1. CdBeGe₂P₄ in I4̄, No. 82: r2SCANh computed minimum direct band gap 2.07 eV, computed band gap in the presence of spin-orbit coupling 1.74 eV, density ρ 4.10 g/cc, energy above the convex hull of competing phases 45 meV/atom